{"formula": "bare RuAl(110)", "case": "ordered monolayer of the amine C12H27N (R-NH2 → RNH2*, R = dodecyl)", "xc": "r²SCAN+rVV10 on rev-vdW-DF2 geometries", "remark": "not checked against measurements; r2SCAN+rVV10's magnetism here may be an artefact; a small difference, which magnifies errors", "reaction energy per additional molecule as coverage goes from 3.19 to 3.99 nm⁻² (negative if favourable) [eV]": -1.9, "reaction energy per additional molecule as coverage goes from 3.99 to 5.32 nm⁻² (negative if favourable) [eV]": -1.5}
{"formula": "amorphous Ga-Zn-O with Ga:Zn = 1:5", "case": "Zn atom (bonded to 4 O; 3.87 Å from the defect) at interstitial H (charge -1; as a hydroxyl; nearest metals Zn at 2.3 Å, Zn at 2.3 Å, Zn at 2.4 Å, Zn at 2.4 Å and Zn at 2.5 Å)", "xc": "HSE06 on r²SCAN geometries", "remark": "such values missed their lab check; a learned potential made the glass; it may ionize in a larger cell; metals trap two of the electrons, and in HSE06 such forms are almost never as stable as charge +1; includes a lasting rearrangement of the glass", "⁶⁷Zn NQCC (C_Q) [MHz]": 30.8}
{"formula": "interstitial F in the W(110) subsurface", "case": "6 F* per cell, areal density 10.5 nm⁻², weakest-binding one moved to its minimum-energy site in the first 2.15 Å under the surface, other F* staying adsorbed", "xc": "rev-vdW-DF2", "F height above the topmost atoms of the clean surface [Å]": -0.67, "distance from the fluorine atom to its nearest tungsten neighbor [Å]": 2.02, "distance from the F atom to its nearest F neighbor [Å]": 2.37, "d(F–F) to the nearest other atom of the adlayer [Å]": 2.37, "Bader net atomic charge Q(F) [e]": -0.81}
{"formula": "a free-standing (001) film of 6 cation layers cut from polar orthorhombic (Pca21) ZrO2", "case": "polar axis c, 1×2 cell, with 1 × (O²⁻ added on the positive face and O²⁻ taken off on the negative face) per 53 Å² cell", "xc": "one-shot HSE06 on r²SCAN+rVV10 orbitals and geometries", "remark": "not checked against measurements; it may have no barrier to the lower form; only metastable; the k-mesh can miss a band edge", "calculated band-gap energy (counting any surface states) [eV]": 5.04}
{"formula": "TS for the homogeneous vapor-phase exchange of ligands that converts SiF4 and AlI3 into SiF3I and AlFI2", "case": "on the S = 0 spin surface", "xc": "ωB97X-D3(BJ)", "r_Al–F (forming bond) [Å]": 1.84, "Mayer bond order (MBO) of the Al–F bond being formed": 0.55}
{"formula": "Mo", "sg": "Im-3m, No. 229", "case": "(100) cleavage through a layer of substitutional Cu on Mo sites, 2.52 Cu atoms/nm² (1 per 4 primitive surface cells), charge-neutral supercell, cleaved between atomic layers 1.58 Å apart", "xc": "DFT-r2SCAN", "remark": "r2SCAN probably overstates the clean faces' magnetism", "rigid-body separation energy E_sep at a crack opening of 0.25 Å [J m⁻²]": 0.374, "rigid-body separation energy E_sep at a crack opening of 0.45 Å [J m⁻²]": 1.023, "rigid-body separation energy E_sep at a crack opening of 0.65 Å [J m⁻²]": 1.789, "rigid-body separation energy E_sep at a crack opening of 0.9 Å [J m⁻²]": 2.737, "rigid-body separation energy E_sep at a crack opening of 1.4 Å [J m⁻²]": 4.280, "rigid-body separation energy E_sep at a crack opening of 2.2 Å [J m⁻²]": 5.660}
{"formula": "magnesium-doped AlAs (F-43m) with a dopant concentration of 3.4×10²⁰ atoms/cm³ (1.56% of the aluminum replaced)", "case": "neutral dopants arranged periodically, fixed undoped r2SCAN cell, without spin-orbit interaction", "xc": "LAK on r²SCAN geometries", "remark": "the same calculation in HSE06 missed its lab check", "optical effective mass m*_opt (undoped host, rigid bands, same hole concentration) [mₑ]": 0.553, "bare plasma frequency ωp of the pristine host under rigid-band p-type doping to the same carrier density [eV]": 0.923}
{"formula": "added Rh atom in a-Si4O5N2", "case": "electron chemical potential at midgap", "xc": "r²SCAN+rVV10 on r²SCAN geometries", "remark": "not checked against measurements; a learned potential made the glass; no lower charge was tried", "equilibrium charge state [e]": 0.00}
{"formula": "Hf1 O4 Zr1", "sg": "Pc, No. 7", "case": "Al_Zr-W_Hf associate, polar orthorhombic phase, Hf and Zr in alternate (001) planes, charge -2, spin 3/2, about C1 symmetry, nucleus: O with 1 Al at 1.87 Å, 1 W at 2.09 Å and 1 Zr at 2.15 Å, 2.09 Å from the atom with the most spin", "xc": "DFT-HSE06", "¹⁷O HFC principal value Aii (lowest in magnitude) [MHz]": 1.78, "¹⁷O principal hyperfine coupling constant (middle by magnitude) [MHz]": -5.30, "oxygen-17 hyperfine interaction tensor eigenvalue farthest from zero [MHz]": -9.30, "core-polarisation term of the isotropic ¹⁷O HFCC [MHz]": 2.40}
{"formula": "wurtzite-structure AlN containing 12.5 at.% magnesium and 12.5 at.% germanium relative to total cations", "case": "zero stress, one Al36Mg6Ge6N48 SQS supercell, coherent switching path through the planar layered-hexagonal structure", "xc": "DFT-PBEsol", "remark": "the same calculation in r2SCAN+rVV10 missed its lab check; real films switch at far lower fields", "Ec (intrinsic, max. path slope, forward) [MV/cm]": 27.4, "intrinsic coercive field from the maximum slope of the switching path, backward [MV/cm]": 27.3}
{"formula": "clean Cu(100)", "case": "O atom (in OH; bonded to H, and to 4 Cu of the surface) of the adsorbed product of the step H2O → OH* + H* (H2O dissociates at a bond to H), adsorption density 0.99 nm⁻²", "xc": "r²SCAN ΔSCF on r²SCAN+rVV10 geometries", "remark": "the product may have lower forms", "binding energy of the O 1s photoemission line (zero at the Fermi level, calibrated using one measured line) [eV]": 531.40}
{"formula": "reaction Ir(EtCp)(chd)* → Ir(cyclo[C(CHCH3)CHCHCHCH])(chd)* + H* on Ir(211) precovered with 7.7 CO per nm²", "case": "1.82 nm² cell, chd: 1,3-cyclohexadiene", "xc": "harmonic transition-state theory on RPBE//rev-vdW-DF2", "remark": "the barrier may be far too high, as the path may not begin at the reactant's lowest pose; may be too fast, as any rise to the separated fragments isn't counted", "log₁₀ of the reaction probability per gas-surface collision at 300 °C, without blocking by the layer": -51.8}
{"formula": "amorphous In-Ga-Zn oxide (In:Ga:Zn = 1:4:1)", "case": "H atom (neighbours Zn at 1.83 Å (which has 3 O), In at 2.00 Å (5 O), Zn at 2.21 Å (4 O); nearest O at 2.62 and 2.67 Å) at an O vacancy holding one H (charge -1; as H on metal; the missing O was bonded to 1 In, 1 Ga and 2 Zn; nearest metals Zn at 1.9 Å, Zn at 2.0 Å, Ga at 2.2 Å, In at 2.2 Å and Ga at 3.4 Å)", "xc": "DFT-r2SCAN", "remark": "such values missed their lab check, which had only other elements; a learned potential made the glass; metals trap two of the electrons, and in HSE06 such forms are almost never as stable as charge +1; includes a lasting rearrangement of the glass", "²H quadrupolar coupling constant (C_Q) [MHz]": 0.036, "electric-field-gradient (EFG) asymmetry η": 0.41}
{"formula": "a-SiO2 (1 OH per 6 Si, Si36O75H6 supercell)", "case": "one NO molecule, static geometry at the minimum-energy site of one simulation cell, centre 3.09 Å from the closest atom of the guest-free glass, closest contact N···H = 2.79 Å", "xc": "r²SCAN+rVV10", "remark": "the glass is a bond-switching model; the search can miss sites where the gas takes an electron or reacts", "rigid-host harmonic ω_max of the guest [cm-1]": 1980, "rigid-host harmonic frequency ω of guest mode 2 (in descending order of frequency) [cm-1]": 130, "guest harm. vib. freq. (3rd highest, glass fixed) [cm-1]": 110, "4th largest harmonic wavenumber of the guest species with the host immobilized [cm-1]": 90, "5th largest harmonic wavenumber of the guest species with the host immobilized [cm-1]": 90, "6th largest harmonic wavenumber of the guest species with the host immobilized [cm-1]": 50}
{"formula": "hydroxylated anatase TiO2(001) at a terminal OH coverage of 4.7 nm⁻²", "case": "N atom (bonded to 2 C and Hf; one of 2 alike) of intact adsorbed Hf(NMe2)4, adsorption density 0.78 nm⁻²", "xc": "HSE06 ΔSCF on r²SCAN+rVV10 geometries", "remark": "not checked against measurements; the real surface's full reconstruction is left out; at best metastable, as a reacted form is lower", "N 1s binding energy shift relative to N bonded to 2 C and one Hf in gas-phase TDMAH [eV]": -0.05}
{"formula": "h-BN", "case": "Be_B-V_N associate, at the measured lattice, charge +1, spin 1/2, about Cs symmetry, nucleus: B with 3 N at 1.42 to 1.45 Å, 2.53 Å from the atom with the most spin", "xc": "DFT-HSE06", "remark": "this charge is never the stable one; in a test radical the isotropic part was over 25% off the all-electron value", "isotropic ¹¹B hyperfine coupling constant [MHz]": 25.3, "b(¹¹B) (A∥ = a + 2b) [MHz]": 1.58}
{"formula": "β-Si3N4", "sg": "P63/m", "case": "C on Si's site next to Hf on Si's site, charge +1, spin 1/2, about C1 symmetry, nucleus: Si with 4 N at 1.73 Å, 1.73 Å from the atom with the most spin", "xc": "r²SCAN on HSE06 geometries", "∫(ρ↑ − ρ↓) dV over the atom's Voronoi cell [electrons]": 0.005}
{"formula": "amorphous In-Ga-O with In:Ga = 1:2", "case": "O atom (bonded to 2 In and 1 Ga; 3.86 Å from the defect) at interstitial H (charge +1; as a hydroxyl; nearest metals Ga at 2.4 Å, Ga at 2.5 Å, In at 2.6 Å, Ga at 2.9 Å and In at 3.3 Å)", "xc": "HSE06 on r²SCAN geometries", "remark": "such values missed their lab check; a learned potential made the glass; includes a lasting rearrangement of the glass", "¹⁷O quadrupole coupling constant (C_Q) [MHz]": -4.99}
{"formula": "amorphous In-Ga-Zn-O (In:Ga:Zn = 1:2:1)", "case": "Ga atom (with a share of the trapped electrons; neighbours O at 1.90, 1.98 and 2.07 Å; nearest metal Zn at 2.58 Å; 1.57 Å from the defect) at an O vacancy holding one H (charge -1; as H on metal; the missing O was bonded to 1 In, 1 Ga and 1 Zn; nearest metals Ga at 1.6 Å, Zn at 1.7 Å, In at 2.5 Å, Zn at 3.2 Å and Ga at 3.2 Å)", "xc": "DFT-r2SCAN", "remark": "not checked against measurements; a learned potential made the glass; metals trap two of the electrons, and in HSE06 such forms are almost never as stable as charge +1; without the cell's charged background, about 0.2 eV higher per unit of positive charge; with the core hole its sign may differ", "initial-state Ga 1s binding energy relative to the average for gallium in the defect-free film [eV]": -0.01, "defect-induced initial-state shift in the Ga 1s binding energy of the same atom [eV]": -0.18}
{"formula": "SiFI(ads) on the mixed Mo–Si termination of tetragonal MoSi2(110)", "xc": "r²SCAN+rVV10//rev-vdW-DF2", "remark": "the same calculation in rev-vdW-DF2 missed its lab check; some starts fell apart, so it may be short-lived", "formation energy with HF(g), SiH4(g), HI(g) and H2(g) as reference species [eV]": -3.19}
{"formula": "OH on Se's site in free-standing monolayer GeSe (puckered)", "xc": "DFT-HSE06", "remark": "not checked against measurements", "formation energy when neutral (from O2 gas, H2 gas and solid Se) [eV]": -0.60}
{"formula": "reaction Al(iPr-amd)* → Al* + iPr-amd* on Al-terminated Ni2Al3(10-11)", "case": "iPr-amd: N,N'-diisopropylacetamidinate", "xc": "RPBE//rev-vdW-DF2", "remark": "this method puts whole depositions too far uphill", "energy of reaction with all species adsorbed separately [eV]": -1.14}
{"formula": "Os", "sg": "P63/mmc, No. 194", "case": "Cd diffusion via vacancies, substituting for Os, as a complex with a vacant Os site", "xc": "RPBE on r²SCAN geometries", "remark": "not checked against measurements", "Em in the (001) plane [eV]": 3.00, "upper bound on the migration barrier for three-dimensional diffusion [eV]": 3.16, "maximum saddle-point energy of the dopant-moving jumps, with the lowest dopant–vacancy pair as zero [eV]": 1.13, "vacancy–solute binding energy, positive for attraction [eV]": 0.65}
{"formula": "bare Ag(111)", "case": "ordered monolayer of the alcohol C12H26O (R-OH → RO* + ½ H2, R = dodecyl), 5.56 molecules per nm², 2 per cell", "xc": "BEEF-vdW on rev-vdW-DF2 geometries", "remark": "not checked against measurements", "SAM formation energy per molecule vs the unfunctionalized surface and gas-phase precursor (negative if exothermic) [eV]": 0.03, "Φ_bare [eV]": 4.65}